RbK2Cu3P2 in R-3m; r2SCAN; E$_{form}$: -0.42 eV/atom
Sr(BF$_{4}$)$_{2}$ (strontium tetrafluoroborate) in C2/m; HSE06; computed direct gap E$_{g}$^dir: 10.76 eV; computed electronic band gap E$_{g}$ with SOC included: 10.70 eV
RbAg(NO$_{3}$)$_{2}$ in P2$_{1}$/c; r2SCAN shifted to the HSE06 gap; principal refractive index at 589 nm (axis inclined 32° to c): 1.54; refractive index at 589 nm for light polarized along b: 1.77; principal refractive index at 589 nm (38° from a): 1.78
CdTaSbO$_{6}$ in P$\bar{3}$1c; r2SCAN; Sb–O nearest-neighbor distance: 1.99 Å; Ta–O nearest-neighbor distance: 1.99 Å; Cd–O nearest-neighbor distance: 2.35 Å